First-principles data

Crystal; Symmetry; Case; Theory; Calculated bandgap energy [eV]
Rh5Al3; Cmmm; +2% biaxial strain in the (010) plane; HSE06; 0.0